{"formula": "C₆H₄Ag₂N₈", "sg": "Pna2₁, No. 33", "xc": "r²SCAN+rVV10 with HSE06 band edges", "n-type doping limit below the CBM [eV]": 1.01}
{"formula": "AsPO4", "sg": "Pnma", "xc": "r²SCAN+rVV10", "bulk interlayer spacing [Å]": 4.15, "closest atomic contact between neighboring layers [Å]": 2.99}
{"formula": "hcp titanium", "case": "dilute limit of S doping", "xc": "r2SCAN meta-GGA", "remark": "it replaces Ti", "impurity solution energy relative to its pure element [eV]": -1.17, "enthalpy of solution at saturation [eV]": 2.51, "misfit volume ΔV [Å³ per solute atom]": -8.9, "binding energy Eb of the most strongly bound adjacent solute–vacancy pair [eV]": 0.77}
{"formula": "MnCrO4", "sg": "Cmcm", "case": "(011) surface, ending in 4 O over Cr, from the bulk band edges", "xc": "r²SCAN+U", "valence band maximum below the vacuum level [eV]": 6.5}
{"formula": "(110) bismuth platinate surface", "sg": "Fd3̄m, No. 227", "case": "outermost layer BiPtO₃, subsurface 2 O, from the bulk band edges", "xc": "HSE06 hybrid DFT", "electron affinity [eV]": 3.5}
{"formula": "(101̄0) Ba₅Nb₄O₁₅ surface", "sg": "P3̄m1, No. 164", "case": "outermost layer a half layer of O, subsurface Ba₂NbO₂", "xc": "r2SCAN meta-GGA", "energy of occupied surface states above the valence band maximum [eV]": 0.10, "isotropic part of the surface stress tensor (positive for tension) [N/m]": -0.4}
{"formula": "zinc cyanamide", "sg": "I4̄2d, No. 122", "case": "Zn interstitial", "xc": "HSE06 hybrid DFT", "remark": "further charges may be stable", "(2+/0) CTL above the VBM [eV]": 2.81, "(2+/0) CTL below the CBM [eV]": 2.11}
{"formula": "strontium titanate", "sg": "Imma, No. 74", "case": "Nd-on-Sr substitution, optimal growth conditions for forming the defect", "xc": "r²SCAN with HSE06 band edges", "remark": "By its imaginary polar vibration the perfect crystal would distort at 0 K, and these numbers are for the undistorted form", "defect formation enthalpy with the Fermi energy at midgap [eV]": -1.74}